{"formula": "monoclinic Cd1 Hg2 Te6 Zn3", "sg": "Cm", "case": "neutral Hg vacancy (site 2 of 2), 36-atom supercell", "xc": "r2SCAN meta-GGA", "average nearest-neighbor outward relaxation at the defect site [Å]": -0.254, "max. displacement of host atoms [Å]": 0.283}
{"formula": "WMoS3Se", "sg": "Cm", "case": "neutral Mo vacancy, 36-atom cell", "xc": "r2SCAN+D3(BJ)", "average nearest-neighbor outward relaxation at the defect site [Å]": 0.017, "max. displacement of host atoms [Å]": 0.108}
{"formula": "AuCu4", "sg": "C2/m", "case": "neutral Au vacancy, 30-atom cell", "xc": "r2SCAN meta-GGA", "average nearest-neighbor outward relaxation at the defect site [Å]": -0.077, "max. displacement of host atoms [Å]": 0.094}
{"formula": "rhombohedral Cl6 Hg1 Mn1 Rb2", "sg": "R-3", "case": "neutral Rb vacancy, 30-atom supercell", "xc": "r2SCAN meta-GGA", "remark": "not the ground state", "average nearest-neighbor outward relaxation at the defect site [Å]": 0.042, "max. displacement of host atoms [Å]": 0.159}
{"formula": "monoclinic Ag1 F4 Mg1", "sg": "P21/c", "case": "neutral Ag vacancy, 24-atom supercell", "xc": "r2SCAN meta-GGA", "average nearest-neighbor outward relaxation at the defect site [Å]": 0.161, "max. displacement of host atoms [Å]": 0.355}
{"formula": "Sr2Au4Ga3Al", "sg": "P-4m2", "case": "neutral Ga-on-Au antisite (site 1 of 3), 30-atom cell", "xc": "r2SCAN meta-GGA", "average nearest-neighbor outward relaxation at the defect site [Å]": -0.003, "max. displacement of host atoms [Å]": 0.101}
{"formula": "tetragonal La2 O1", "sg": "P4/mmm", "case": "neutral La vacancy (14-fold site), 24-atom supercell", "xc": "r2SCAN meta-GGA", "average nearest-neighbor outward relaxation at the defect site [Å]": 0.166, "max. displacement of host atoms [Å]": 0.166}
{"formula": "tetragonal Nb1 Pt1 Rh1 Zn1", "sg": "I-4m2", "case": "neutral Zn-on-Pt antisite defect, 32-atom supercell", "xc": "r2SCAN meta-GGA", "average nearest-neighbor outward relaxation at the defect site [Å]": -0.011, "max. displacement of host atoms [Å]": 0.057}
{"formula": "monoclinic Ag6 Au5 Ga1", "sg": "C2/m", "case": "neutral Au vacancy (next to 6 Ag and 6 Au), 36-atom supercell", "xc": "r2SCAN meta-GGA", "average nearest-neighbor outward relaxation at the defect site [Å]": -0.053, "max. displacement of host atoms [Å]": 0.070}
{"formula": "orthorhombic Fe3 Pd2 Pt1", "sg": "Pmmm", "case": "neutral Pt-on-Fe antisite defect (next to 4 Fe and 8 Pd), 36-atom supercell", "xc": "r2SCAN meta-GGA", "average nearest-neighbor outward relaxation at the defect site [Å]": 0.017, "max. displacement of host atoms [Å]": 0.073}
{"formula": "trigonal Cd2 S1 Se3 Zn2", "sg": "P3m1", "case": "neutral Zn vacancy (next to 4 Se), 32-atom supercell", "xc": "r2SCAN meta-GGA", "average nearest-neighbor outward relaxation at the defect site [Å]": -0.022, "max. displacement of host atoms [Å]": 0.146}
{"formula": "BaRuCoO5", "sg": "C2/c", "case": "neutral Ba vacancy, 32-atom cell", "xc": "r2SCAN meta-GGA", "remark": "doubtful", "average nearest-neighbor outward relaxation at the defect site [Å]": 0.017, "max. displacement of host atoms [Å]": 0.176}
{"formula": "orthorhombic Al1 Ni1 O4 Sc1", "sg": "Imma", "case": "neutral Al vacancy, 28-atom supercell", "xc": "r2SCAN meta-GGA", "remark": "not the ground state", "average nearest-neighbor outward relaxation at the defect site [Å]": 0.270, "max. displacement of host atoms [Å]": 0.332}
{"formula": "Pd2InO4", "sg": "I41/a", "case": "neutral Pd vacancy, 28-atom cell", "xc": "r2SCAN meta-GGA", "average nearest-neighbor outward relaxation at the defect site [Å]": 0.116, "max. displacement of host atoms [Å]": 0.184}
{"formula": "monoclinic Ag7 Al3 Ca2", "sg": "P2/m", "case": "neutral Ag-on-Al antisite defect (next to 7 Ag and 1 Al), 24-atom supercell", "xc": "r2SCAN meta-GGA", "average nearest-neighbor outward relaxation at the defect site [Å]": 0.056, "max. displacement of host atoms [Å]": 0.126}
{"formula": "orthorhombic Al2 Ba1 O4", "sg": "Ama2", "case": "neutral Ba vacancy, 42-atom supercell", "xc": "r2SCAN meta-GGA", "average nearest-neighbor outward relaxation at the defect site [Å]": 0.220, "max. displacement of host atoms [Å]": 0.644}
{"formula": "rhombohedral C1 Hf2 Sn1", "sg": "R3m", "case": "neutral Hf vacancy (site 2 of 2), 28-atom supercell", "xc": "r2SCAN meta-GGA", "average nearest-neighbor outward relaxation at the defect site [Å]": 0.103, "max. displacement of host atoms [Å]": 0.105}
{"formula": "orthorhombic Ge1 Si3 Ti1 Zr1", "sg": "C2221", "case": "neutral Zr vacancy, 36-atom supercell", "xc": "r2SCAN meta-GGA", "remark": "doubtful: the result may have an error that comes from the set-up or the analysis", "average nearest-neighbor outward relaxation at the defect site [Å]": -0.091}
{"formula": "tetragonal Ag2 Ga1 S4 Sc1", "sg": "I-4", "case": "neutral Sc vacancy, 32-atom supercell", "xc": "DFT (PBEsol)", "average nearest-neighbor outward relaxation at the defect site [Å]": -0.160, "max. displacement of host atoms [Å]": 0.266}
{"formula": "PdRh2S4", "sg": "I41/amd", "case": "neutral S-on-Rh antisite, 28-atom cell", "xc": "r2SCAN meta-GGA", "average nearest-neighbor outward relaxation at the defect site [Å]": 0.015, "max. displacement of host atoms [Å]": 0.062}
{"formula": "hexagonal N5 Ti2 W3", "sg": "P-6m2", "case": "neutral N vacancy (site 3 of 3), 40-atom supercell", "xc": "r2SCAN meta-GGA", "average nearest-neighbor outward relaxation at the defect site [Å]": -0.033, "max. displacement of host atoms [Å]": 0.036}
{"formula": "tetragonal B4 Co4 Mg1 Sc1", "sg": "P4/mmm", "case": "neutral Co-on-B antisite defect (site 1 of 2), 40-atom supercell", "xc": "r2SCAN meta-GGA", "average nearest-neighbor outward relaxation at the defect site [Å]": 0.081, "max. displacement of host atoms [Å]": 0.314}
{"formula": "tetragonal Al5 Fe1 Ru4", "sg": "P4/mmm", "case": "neutral Al-on-Ru antisite defect (8-fold site), 40-atom supercell", "xc": "r2SCAN meta-GGA", "average nearest-neighbor outward relaxation at the defect site [Å]": 0.136, "max. displacement of host atoms [Å]": 0.325}
{"formula": "monoclinic Ba1 Co1 Cu1 F6", "sg": "C2", "case": "neutral F vacancy (site 3 of 3), 27-atom supercell", "xc": "r2SCAN meta-GGA", "average nearest-neighbor outward relaxation at the defect site [Å]": 0.002, "max. displacement of host atoms [Å]": 0.518}
{"formula": "monoclinic Hf1 N3 Ti1 Zr1", "sg": "P2/m", "case": "neutral Ti vacancy (site 1 of 2), 24-atom supercell", "xc": "r2SCAN meta-GGA", "average nearest-neighbor outward relaxation at the defect site [Å]": 0.107, "max. displacement of host atoms [Å]": 0.108}
{"formula": "hexagonal Cl1 Li1", "sg": "P63/mmc", "case": "neutral Cl vacancy, 48-atom supercell", "xc": "DFT (PBEsol)", "average nearest-neighbor outward relaxation at the defect site [Å]": -0.016, "max. displacement of host atoms [Å]": 0.022}
{"formula": "trigonal Hg1 S1 Te3 Zn3", "sg": "P3m1", "case": "neutral Te vacancy (next to 3 Hg and 1 Zn), 32-atom supercell", "xc": "r2SCAN meta-GGA", "average nearest-neighbor outward relaxation at the defect site [Å]": -0.344, "max. displacement of host atoms [Å]": 0.726}
{"formula": "tetragonal As2 Ge2 Hf1 Zr1", "sg": "P4mm", "case": "neutral Hf-on-Zr antisite defect, 24-atom supercell", "xc": "r2SCAN meta-GGA", "average nearest-neighbor outward relaxation at the defect site [Å]": -0.011, "max. displacement of host atoms [Å]": 0.021}
{"formula": "hexagonal Mn1 Ni6 Zn1", "sg": "P-6m2", "case": "neutral Ni vacancy (site 2 of 2), 24-atom supercell", "xc": "r2SCAN meta-GGA", "average nearest-neighbor outward relaxation at the defect site [Å]": -0.016, "max. displacement of host atoms [Å]": 0.106}
{"formula": "orthorhombic In2 Mo1 O8 Sb1", "sg": "Cmmm", "case": "neutral O vacancy (next to 1 In, 1 Mo and 1 Sb), 24-atom supercell", "xc": "r2SCAN meta-GGA", "remark": "not the ground state; doubtful", "average nearest-neighbor outward relaxation at the defect site [Å]": 0.011, "max. displacement of host atoms [Å]": 0.383}
{"formula": "monoclinic Cd1 Mg2 O7 Zn4", "sg": "Cm", "case": "neutral Mg vacancy (site 1 of 2), 28-atom supercell", "xc": "r2SCAN meta-GGA", "average nearest-neighbor outward relaxation at the defect site [Å]": 0.319, "max. displacement of host atoms [Å]": 0.407}
{"formula": "tetragonal Fe1 Ga1 Ni6", "sg": "P4/mmm", "case": "neutral Fe-on-Ni antisite defect (next to 2 Fe, 2 Ga and 8 Ni), 32-atom supercell", "xc": "r2SCAN meta-GGA", "average nearest-neighbor outward relaxation at the defect site [Å]": 0.012, "max. displacement of host atoms [Å]": 0.036}